Compound & Symmetry & Theory & Result \\
\hline
YP3O9 & C2221 & r2SCAN0 & calculated Eg^dir 8.87 eV; mass density 3.33 g/cm³; energy relative to the most stable decomposition products 11 meV per atom \\
tetragonal PtBa2H2 & #139 & HSE06 & calculated Eg^dir 1.81 eV \\